ωB97M-V//ωB97X-D3(BJ) gives the gas-phase dissociation Ta(SiMe3)Cl4⁻ → TaCl4 + SiMe3⁻ (remark: not checked against measurements) a D(0 K) of 3.51 eV.
ωB97M-V//ωB97X-D3(BJ) predicts that the gas-phase dissociation FeCp(CO)2⁻ → Fe(CO)2⁻ + Cp (remark: not checked against measurements; the double hybrid and the other functionals disagree; a ground state's spin is unsure; spin-contaminated) has a D(0 K) of 3.98 eV.
ωB97M-V//ωB97X-D3(BJ) gives the dissociation of TaCl<sub>4</sub>(NH<sub>2</sub>)⁻ into TaCl<sub>3</sub>(NH<sub>2</sub>) and Cl⁻ in the gas phase (remark: not checked against measurements) a D(0 K) of 2.57 eV.
ωB97M-V//ωB97X-D3(BJ) predicts that the gas-phase dissociation InH2(OSiMe3)⁺ → InH2⁺ + OSiMe3 (remark: not checked against measurements) has a D(0 K) of 2.14 eV.
ωB97M-V//ωB97X-D3(BJ) predicts that the gas-phase dissociation AlH2(OtBu)⁻ → AlH2⁻ + OtBu (remark: not checked against measurements; the ion is at best metastable) has a D(0 K) of 3.94 eV.
ωB97M-V//ωB97X-D3(BJ) predicts that the gas-phase dissociation Ir(Me-amd)(CO)2⁺ → Ir(CO)2 + Me-amd⁺ (rearranged) (Me-amd: N,N'-dimethylacetamidinato) (remark: not checked against measurements) has a D(0 K) of 5.10 eV.
ωB97M-V//ωB97X-D3(BJ) gives the gas-phase dissociation WO(NMe2)⁺ → WO⁺ + NMe2 (remark: not checked against measurements; a ground state's spin is unsure; spin-contaminated) a D(0 K) of 4.30 eV.
ωB97M-V//ωB97X-D3(BJ) predicts that gas-phase cleavage of the parent ion PO<sub>2</sub>⁺ into the fragment ion PO⁺ and atomic O (remark: not checked against measurements) has a D(0 K) of 2.61 eV.